Simulation summary

r²SCAN, harmonic predicts that Cs2TlIrCl6 (Fm-3m) (element: Cs) has a root-mean-square displacement of Cs along one axis at 298 K by r2SCAN of 0.197 Å.